Simulation summary

## gas-phase reaction Al(OH) → Al + OH
a collision-limit estimate on PBE0-D3(BJ) results
remark: not checked against measurements
log10 of an upper bound on the high-pressure rate constant in s⁻¹ (200 °C): -42.1
log10 of an upper bound on the high-pressure rate constant in s⁻¹ (300 °C): -31.9
log10 of an upper bound on the high-pressure rate constant in s⁻¹ (400 °C): -24.8

## the gas-phase reaction ReCp(CO)2(OH2) → ReCp(CO)2 + H2O
a collision-limit estimate on r2SCAN-D4//PBE0-D3(BJ) results
remark: not checked against measurements
log10 of an upper bound on the high-pressure rate constant in s⁻¹ (200 °C): 6.3
log10 of an upper bound on the high-pressure rate constant in s⁻¹ (300 °C): 8.2
log10 of an upper bound on the high-pressure rate constant in s⁻¹ (400 °C): 9.5

## the gas-phase reaction Ta(NEt)(NEt2)3 → Ta(NEt)(NEt2)2 + NEt2
a collision-limit estimate on ωB97M-V//PBE0-D3(BJ) results
remark: not checked against measurements
log10 of an upper bound on the high-pressure rate constant in s⁻¹ (200 °C): -20.9
log10 of an upper bound on the high-pressure rate constant in s⁻¹ (300 °C): -13.6
log10 of an upper bound on the high-pressure rate constant in s⁻¹ (400 °C): -8.5

## gas-phase reaction Mn(EtCp)2 → Mn(EtCp) + EtCp
a collision-limit estimate on ωB97M(2)//PBE0-D3(BJ) results
remark: not checked against measurements; the functionals disagree widely; far from the other functionals; a ground state's spin is unsure
log10 of an upper bound on the high-pressure rate constant in s⁻¹ (200 °C): -22.1
log10 of an upper bound on the high-pressure rate constant in s⁻¹ (300 °C): -14.4
log10 of an upper bound on the high-pressure rate constant in s⁻¹ (400 °C): -8.9

## the gas-phase reaction Zr(nPr)Cl3 → ZrCl3 + nPr
a collision-limit estimate on CCSD(T)//PBE0-D3(BJ) results
remark: not checked against measurements
log10 of an upper bound on the high-pressure rate constant in s⁻¹ (200 °C): -11.8
log10 of an upper bound on the high-pressure rate constant in s⁻¹ (300 °C): -6.4
log10 of an upper bound on the high-pressure rate constant in s⁻¹ (400 °C): -2.6

## the gas-phase reaction LaCl2(OEt) → LaCl2 + OEt
a collision-limit estimate on ωB97M(2)//PBE0-D3(BJ) results
remark: not checked against measurements
log10 of an upper bound on the high-pressure rate constant in s⁻¹ (200 °C): -35.3
log10 of an upper bound on the high-pressure rate constant in s⁻¹ (300 °C): -25.8
log10 of an upper bound on the high-pressure rate constant in s⁻¹ (400 °C): -19.1

## the gas-phase reaction GaMe3(SMe2) → GaMe3 + Me2S
a collision-limit estimate on ωB97M(2)//PBE0-D3(BJ) results
remark: not checked against measurements
log10 of an upper bound on the high-pressure rate constant in s⁻¹ (200 °C): 11.6
log10 of an upper bound on the high-pressure rate constant in s⁻¹ (300 °C): 12.6

## the gas-phase reaction [Ga(NMe2)]2 → 2 Ga(NMe2)
a collision-limit estimate on PBE0-D3(BJ) results
remark: not checked against measurements
log10 of an upper bound on the high-pressure rate constant in s⁻¹ (200 °C): 9.2
log10 of an upper bound on the high-pressure rate constant in s⁻¹ (300 °C): 10.8
log10 of an upper bound on the high-pressure rate constant in s⁻¹ (400 °C): 11.9

## gas-phase reaction B(OiPr)3 → B(OiPr)2 + OiPr
a collision-limit estimate on ωB97M-V//PBE0-D3(BJ) results
remark: not checked against measurements
log10 of an upper bound on the high-pressure rate constant in s⁻¹ (200 °C): -42.2
log10 of an upper bound on the high-pressure rate constant in s⁻¹ (300 °C): -31.1
log10 of an upper bound on the high-pressure rate constant in s⁻¹ (400 °C): -23.3

## gas-phase reaction FeCpCl(CO)2 → FeCpCl(CO) + CO
a collision-limit estimate on ωB97M-V//PBE0-D3(BJ) results
remark: not checked against measurements; unsure, as CCSD(T) disagrees; a ground state's spin is unsure
log10 of an upper bound on the high-pressure rate constant in s⁻¹ (200 °C): 10.4
log10 of an upper bound on the high-pressure rate constant in s⁻¹ (300 °C): 11.9
log10 of an upper bound on the high-pressure rate constant in s⁻¹ (400 °C): 12.9

## the gas-phase reaction Ti(NH2)3(NMe2) → Ti(NH2)3 + NMe2
a collision-limit estimate on ωB97M(2)//PBE0-D3(BJ) results
remark: not checked against measurements
log10 of an upper bound on the high-pressure rate constant in s⁻¹ (200 °C): -16.1
log10 of an upper bound on the high-pressure rate constant in s⁻¹ (300 °C): -9.9
log10 of an upper bound on the high-pressure rate constant in s⁻¹ (400 °C): -5.6

## gas-phase reaction PtCl2(cod) → PtCl(cod) + Cl, cod: 1,5-cyclooctadiene
a collision-limit estimate on ωB97M(2)//PBE0-D3(BJ) results
remark: not checked against measurements
log10 of an upper bound on the high-pressure rate constant in s⁻¹ (200 °C): -22.1
log10 of an upper bound on the high-pressure rate constant in s⁻¹ (300 °C): -15.1
log10 of an upper bound on the high-pressure rate constant in s⁻¹ (400 °C): -10.2

## gas-phase reaction SiCl2(OH)2 → SiCl(OH)2 + Cl
a collision-limit estimate on PBE0-D3(BJ) results
remark: not checked against measurements
log10 of an upper bound on the high-pressure rate constant in s⁻¹ (200 °C): -34.2
log10 of an upper bound on the high-pressure rate constant in s⁻¹ (300 °C): -25.2
log10 of an upper bound on the high-pressure rate constant in s⁻¹ (400 °C): -18.9

## the gas-phase reaction TaF4(SMe) → TaF4 + SMe
a collision-limit estimate on PBE0-D3(BJ) results
remark: not checked against measurements
log10 of an upper bound on the high-pressure rate constant in s⁻¹ (200 °C): -15.5
log10 of an upper bound on the high-pressure rate constant in s⁻¹ (300 °C): -9.5
log10 of an upper bound on the high-pressure rate constant in s⁻¹ (400 °C): -5.4

## gas-phase reaction Co(acac)(C2H4)2 → Co(acac)(C2H4) + C2H4, acac: acetylacetonato
a collision-limit estimate on ωB97M-V//PBE0-D3(BJ) results
remark: not checked against measurements; a ground state's spin is unsure; at the collision or kT/h limit
log10 of an upper bound on the high-pressure rate constant in s⁻¹ (200 °C): 13.0
log10 of an upper bound on the high-pressure rate constant in s⁻¹ (300 °C): 13.1
log10 of an upper bound on the high-pressure rate constant in s⁻¹ (400 °C): 13.1

## gas-phase reaction LaCp2F → LaCp2 + F
a collision-limit estimate on PBE0-D3(BJ) results
remark: not checked against measurements
log10 of an upper bound on the high-pressure rate constant in s⁻¹ (200 °C): -54.4
log10 of an upper bound on the high-pressure rate constant in s⁻¹ (300 °C): -42.2
log10 of an upper bound on the high-pressure rate constant in s⁻¹ (400 °C): -33.6